Computed values

According to ωB97M-V//ωB97X-D3(BJ), gaseous MoFCl3⁺ (cation of: trichlorofluoromolybdenum) has a ground-state spin multiplicity of 2.
At the r2SCAN+rVV10 level, a surface Rh atom (bonded to 9 Rh, and to 2 C of the adsorbate; 0.2 Å above the adsorbate-free surface's top heavy atom) beside intact adsorbed hexafluoroacetylacetone (enol) on bare Rh(111) surface (coverage 1.01 per nm²) shows a shortest bond length Rh-Rh of 2.64 Å, a longest bond length Rh-Rh of 2.85 Å, a shortest bond length Rh-C (to the adsorbate) of 2.08 Å and a longest bond length Rh-C (to the adsorbate) of 2.17 Å.
At the scalar-relativistic r2SCAN level, an isolated pair of neutral Mn and Br atoms (lowest electronic state found) shows an energy of the next electron configuration found above the lowest (0.7 Å apart) of 0.50 eV, an energy of the next electron configuration found above the lowest (0.8 Å apart) of 0.22 eV, an energy of the next electron configuration found above the lowest (0.9 Å apart) of 0.09 eV, an energy of the next electron configuration found above the lowest (1 Å apart) of 0.93 eV, an energy of the next electron configuration found above the lowest (1.1 Å apart) of 0.79 eV and an energy of the next electron configuration found above the lowest (1.2 Å apart) of 0.19 eV.
According to HSE06 on r2SCAN+rVV10 geometries, a free-standing (001) film of 2 cation layers cut from monoclinic (P21/c) Hf0.5Zr0.5O2 (Hf and Zr in alternate planes, with 2 × (O replaced by 2 F) on each face per 27 Å² cell) (remark: not checked against measurements) has a surface energy (mean of both faces, relative to the crystal and free HF and H2O at 0 K) of -1.0 J/m2, an energy relative to the bulk monoclinic (P21/c) phase and free HF and H2O at 0 K of -817.1 meV per cation, an energy of the crystal that it was cut from relative to the bulk monoclinic (P21/c) phase of 0.1 meV per cation, an energy change from the bare film (per O replaced by 2 F, taking up HF and giving off H2O, negative if favorable) of -2.286 eV, a magnitude of the difference between its faces' vacuum levels of 0.09 eV and a change in ionisation energy from the bare film (from the bulk band edge, mean of both faces) of 2.54 eV.